With r2SCAN+D3(BJ), we obtain for a substitutional carbon impurity at the oxygen site (C_O) (next to 2 Ag) in AgBa2O3 [#71] (1 in every 15 substituted) an average DOS within approximately ±0.4 eV of the Fermi level of 0.247 states/eV per atom. Calculations on Cu6Pt (10-11) [#166] (10.4 Å thick film) with r²SCAN yield a specific surface energy of 1.72 J m⁻². Calculations on SrCu2Sn [P63/mmc] with GGA-PBEsol yield a wavenumber of the lowest-lying optical phonon at the Brillouin zone centre (negative if imaginary) of 42.90 cm⁻¹. With HSE, we obtain for Al2O5SSi2 [#8] a V/N of 11.7 Å³ per atom. Calculations on the (100) surface of U2Ru2Sn [P4/mbm] (7.5 Å film) with PBEsol+SOC yield a work function of 3.38 eV. Calculations on a two-dimensional crystal of Ga5InSe3Te3 [#8] (2-layer-thick film) with DFT-LDA yield a calculated minimum direct band gap of 1.383 eV. Calculations on AgCl6Li2Mn [#1] with mBJ yield a largest single-site spin moment (m_max) of 3.671 μ_B. Calculations on a neutral native gold interstitial (Au_i) in Au7Ca [#225] (supercell of 32 atoms, under calcium-rich conditions) with TPSS (remark: doubtful: it includes the strain energy of another functional's geometry) yield a formation energy of 2.19 eV.